Ga on Ru's site in amorphous Ru80P20, mean over sites by RPBE on r2SCAN geometries (remark: not checked against measurements; a learned potential made the glass; sites were chosen for an easy hop of the host's atom) => binding energy of the solute–V_Ru pair at neighbouring sites (positive = bound) 0.25 eV
Nb substituting for Ru in amorphous Ru50Ti50, unweighted average over sites by RPBE on r2SCAN geometries (remark: not checked against measurements; a learned potential made the glass; sites were chosen for an easy hop of the host's atom) => binding energy of the solute–V_Ru pair at neighbouring sites (positive = bound) -0.20 eV
B on Ru's site in amorphous Ru50Zr50, mean over sites by PBEsol on r2SCAN geometries (remark: not checked against measurements; a learned potential made the glass; only 1 site gave a value; sites were chosen for an easy hop of the host's atom) => binding energy of the solute–V_Ru pair at neighbouring sites (positive = bound) -0.38 eV
Pd substituting for Ru in amorphous Ru46W28N26, unweighted average over sites by RPBE on r2SCAN geometries (remark: not checked against measurements; a learned potential made the glass; only 1 site gave a value; sites were chosen for an easy hop of the host's atom) => binding energy of the solute–V_Ru pair at neighbouring sites (positive = bound) 0.34 eV
Ge substituting for Ru in amorphous Ru46W28N26, unweighted average over sites by r2SCAN (remark: not checked against measurements; a learned potential made the glass; only 2 sites gave a value; sites were chosen for an easy hop of the host's atom) => binding energy of the solute–V_Ru pair at neighbouring sites (positive = bound) 0.27 eV